DFT results

Crystal & Case & Theory & Remark & Schottky barrier for electrons ΦBn (P away from the contact) [eV] & Schottky barrier for electrons ΦBn (P toward the contact) [eV] & Hole barrier height for polarization directed away from the interface [eV] & Hole barrier height for polarization directed toward the interface [eV] \\
\hline
short-circuited IrAl(001)/wz-Zn₀.₆₇Mg₀.₃₃O(0001)/IrAl(001) heterostructure with each electrode terminated by its Ir plane & 8 cation planes thick, ordered alloy with zigzag chains of the rarer cation, CsCl-type IrAl strained to fit the film, abrupt single-domain model & LDA on r²SCAN+rVV10 geometries & the same calculation in HSE06 missed its lab check; the electrode is strained by up to 6.2%; a band edge is near the Fermi level in r2SCAN+rVV10, so carriers may spill into the film & -0.26 & 0.46 & 1.91 & 1.19 \\
a shorted capacitor of polar (Pca21) Hf0.5Zr0.5O2 (001) between Mo(110) electrodes & 8 cation planes thick, ordered alloy, bcc Mo strained to fit the film, abrupt single-domain model, polarization counted from cubic fluorite, with Zr in place of all the outermost cations at its top interface, polarized toward the top interface & TASK on r²SCAN+rVV10 geometries & the same calculation in HSE06 missed its lab check & 1.98 & 2.54 & 3.37 & 2.81 \\
a shorted capacitor of tetragonal (P4mm) BaTiO3 (001) between Cr(001) electrodes & 16 cation planes thick, ending in TiO2 below and BaO above, bcc Cr strained to fit the film, abrupt single-domain model, polarized away from the top interface & LDA on r²SCAN+rVV10 geometries & the same calculation in HSE06 missed its lab check; carriers spilled into the film in r2SCAN+rVV10, so barriers and fields reflect a pinned band edge, not the interface; electrons in the film probably pin an interface's barrier & -0.47 & -0.02 & 2.26 & 1.81 \\
Pt(111)/wz-Al₀.₆₇Sc₀.₃₃N(0001)/Pt(111) heterostructure under short-circuit conditions & 8 cation planes thick, ordered alloy with zigzag chains of the rarer cation, fcc Pt strained to fit the film, abrupt single-domain model, with Ti in place of the metal of the electrode's first plane at its top interface, polarized toward the top interface & RPBE on r²SCAN+rVV10 geometries & the same calculation in HSE06 missed its lab check; an electrode reconstructed & 1.50 & 0.71 & 1.24 & 2.03 \\
short-circuited Ru(0001)/ZrO₂(111)/Ru(0001) capacitor with a polar Pca2_1 film & 6 cation planes thick, hcp Ru strained to fit the film, abrupt single-domain model, polarization counted from cubic fluorite, with 1/2 N added for each outermost cation at its top interface, polarized away from the top interface & LDA on r²SCAN+rVV10 geometries & the same calculation in HSE06 missed its lab check & 1.60 & 1.56 & 2.18 & 2.21 \\
a shorted capacitor of wurtzite Al0.75Y0.25N (0001) between N-ended ZrN(111) electrodes & 8 cation planes thick, ordered alloy with zigzag chains of the rarer cation, rock-salt ZrN strained to fit the film, single domain & PBEsol with a finer k-mesh on r²SCAN+rVV10 geometries & the same calculation in HSE06 missed its lab check; an electrode reconstructed; an interface reacted & 2.36 & 1.61 & 0.41 & 1.16 \\
metal–ferroelectric–metal stack (P4mm PbZr₀.₅Ti₀.₅O₃ (001) film, CoAl (001) electrodes with Co termination, short-circuited) & 16 cation planes thick, ending in (Zr,Ti)O2 below and PbO above, ordered alloy, CsCl-type CoAl strained to fit the film, abrupt single-domain model, polarized away from the top interface & PBEsol with a finer k-mesh on r²SCAN+rVV10 geometries & the same calculation in HSE06 missed its lab check; sensitive to spin; a band edge is near the Fermi level in r2SCAN+rVV10, so carriers may spill into the film & 1.26 & 0.01 & 1.15 & 2.41 \\
shorted capacitor of polar (Pca21) Hf0.5Zr0.5O2 (001) on Ti-ended TiN(111) and under Au(111) & 8 cation planes thick, ordered alloy, rock-salt TiN and fcc Au strained to fit the film, abrupt single-domain model, polarization counted from cubic fluorite, polarized away from the top interface & HSE06 band edges on the r²SCAN+rVV10 line-up & this method missed its lab check; the film became distorted at an interface & 2.76 & 0.82 & 3.03 & 4.96 \\
TiN(001)/P4mm-PbZr₀.₅Ti₀.₅O₃(001)/TiN(001) capacitor under short-circuit boundary conditions & 17 cation planes thick, ending in PbO, ordered alloy, rock-salt TiN strained to fit the film, abrupt single-domain model & LDA on r²SCAN+rVV10 geometries & the same calculation in HSE06 missed its lab check; the electrode is strained by up to 5.5%; sensitive to spin; a band edge is near the Fermi level in r2SCAN+rVV10, so carriers may spill into the film; electrons in the film probably pin an interface's barrier & 0.00 & 0.39 & 2.33 & 1.94 \\
Mo(110)/wz-Al₀.₆₇Sc₀.₃₃N(0001)/Mo(110) heterostructure under short-circuit conditions & 8 cation planes thick, ordered alloy with zigzag chains of the rarer cation, bcc Mo strained to fit the film, abrupt single-domain model, with Ta in place of the metal of the electrode's first plane at its top interface, polarized away from the top interface & PBEsol with a finer k-mesh on r²SCAN+rVV10 geometries & the same calculation in HSE06 missed its lab check & 0.56 & 1.20 & 2.32 & 1.68 \\
short-circuited Mo(110)/ZrO₂(001)/Mo(110) capacitor with a polar Pca2_1 film & 8 cation planes thick, bcc Mo strained to fit the film, abrupt single-domain model, polarization counted from cubic fluorite, with 1/2 O removed for each outermost cation at its top interface, polarized away from the top interface & r²SCAN+rVV10 & the same calculation in HSE06 missed its lab check & 1.34 & 1.41 & 3.07 & 3.01 \\
a shorted capacitor of polar (Pca21) ZrO2 (001) between LaO-ended LaNiO3(001) electrodes & 8 cation planes thick, cubic perovskite LaNiO3 strained to fit the film, abrupt single-domain model, polarization counted from cubic fluorite & PBEsol in Quantum ESPRESSO on r²SCAN+rVV10 geometries & the same calculation in HSE06 missed its lab check; the electrode is strained by up to 5.7%; an electrode reconstructed & 2.48 & 2.14 & 1.34 & 1.67 \\
shorted capacitor of polar (Pca21) Hf0.5Zr0.5O2 (001) on Ti-ended TiN(111) and under Ta(110) & 8 cation planes thick, ordered alloy, rock-salt TiN and bcc Ta strained to fit the film, abrupt single-domain model, polarization counted from cubic fluorite, polarized away from the top interface & PBEsol with a finer k-mesh on r²SCAN+rVV10 geometries & the same calculation in HSE06 missed its lab check; the film became distorted at an interface & 0.90 & 0.31 & 3.11 & 3.69 \\
short-circuited RhAl(001)/wz-Zn₀.₆₇Mg₀.₃₃O(0001)/RhAl(001) heterostructure with each electrode terminated by its Rh plane & 8 cation planes thick, ordered alloy with zigzag chains of the rarer cation, CsCl-type RhAl strained to fit the film, abrupt single-domain model & r²SCAN+rVV10 & the same calculation in HSE06 missed its lab check; the electrode is strained by up to 5.8% & 0.31 & 0.53 & 1.84 & 1.62 \\
short-circuited Ru(0001)/Hf₀.₅Zr₀.₅O₂(111)/Ru(0001) capacitor with a polar Pca2_1 film & 6 cation planes thick, ordered alloy, hcp Ru strained to fit the film, abrupt single-domain model, polarization counted from cubic fluorite, with Al in place of the metal of the electrode's first plane at its top interface, polarized toward the top interface & RPBE on r²SCAN+rVV10 geometries & the same calculation in HSE06 missed its lab check & 1.54 & 1.23 & 2.58 & 2.89 \\
shorted capacitor of wurtzite Al0.67Sc0.33N (0001) on Pt(111) and under Ti(0001) & 8 cation planes thick, ordered alloy with zigzag chains of the rarer cation, fcc Pt and hcp Ti strained to fit the film, single domain, polarized toward the top interface & LDA on r²SCAN+rVV10 geometries & the same calculation in HSE06 missed its lab check; an electrode reconstructed; an interface reacted & 1.18 & 0.55 & 1.26 & 1.88 \\